- tetragonal GdBi₂O₄Cl [P4/mmm]: r2SCAN net moment 0.88 μB/atom
- CaCr2O5 [P21/m], on the lattice of SrCr2O5: HSE06 net moment 0.00 μB/atom
- orthorhombic H₄NiO₂I₂ [Pmna], at 2.5 GPa: r2SCAN+rVV10 net moment 0.22 μB/atom
- DyAgCu4 [F-43m], on the lattice of UAgCu4: HSE06 (remark: doubtful: the run may have ended in a false, metastable or unconverged electronic or spin state) net moment 0.81 μB/atom; vs experimental value: unstrained DyAgCu4 (AuBe5 type, F-43m): saturation moment per atom = 1.47 μB (polycrystal, 4.2 K, extrapolated to infinite field, Faraday magnetization)
- rhombohedral CrMnF₆ [R3̄]: HSE06 net moment 0.12 μB/atom
- tetragonal Ce₂CuO₄ [I4/mmm]: PBEsol net moment 0.19 μB/atom
- cubic perovskite CaCrO₃: PBEsol (remark: not the ground state) net moment 0.29 μB/atom
- monoclinic MnNbSe₃ [P2₁/m]: rVV10 net moment 0.00 μB/atom
- Li2NiBr5 [Cm], -0.8% biaxial strain in the (010) plane: PBEsol net moment 0.00 μB/atom
- C6H6Cl6FeO9Ru2 [P-1], at 0.5 GPa: TASK net moment 0.13 μB/atom
- rhombohedral W₂MoCo [R3̄m]: BEEF-vdW net moment 0.24 μB/atom
- hexagonal MoCo₇ [P6̄m2]: PBEsol+SOC net moment 0.89 μB/atom
- tetragonal NbMnPd₆ [P4/mmm], at 10 GPa: PBEsol net moment 0.57 μB/atom
- tetragonal Os₄FeGa₅ [P4/mmm], +1.6% biaxial strain in the (110) plane: PBEsol net moment 0.12 μB/atom
- tetragonal Pb₂MnMoO₆ [I4/m]: PBEsol (remark: doubtful) net moment 0.34 μB/atom
- FeIr4Al3 [P4/mmm]: r2SCAN+rVV10 net moment 0.57 μB/atom
- KSmTe2 [R-3m]: PBEsol+SOC net moment 1.27 μB/atom
- tetragonal MgPt₂Ni [P4/mmm], spins alternating (100) planes: HSE06 net moment 0.00 μB/atom
- Mn2FeAl3 [P4/mmm], -1% biaxial strain in the (001) plane: SOGGA net moment 0.00 μB/atom
- cubic Cs₂NaTiCl₆ [Fm3̄m], at 6 GPa: SOGGA11 net moment 0.10 μB/atom
- cubic CoAu₇ [Fm3̄m]: r2SCAN (remark: not the ground state; doubtful) net moment 0.26 μB/atom
- tetragonal In₂TiFCl₄ [P4/mmm]: BEEF-vdW net moment 0.12 μB/atom
- orthorhombic V₄CdO₁₀ [Amm2]: AM05 net moment 0.13 μB/atom
- Cd2NiO3 [P-3m1], spins up-up-down-down: HSE06 net moment 0.00 μB/atom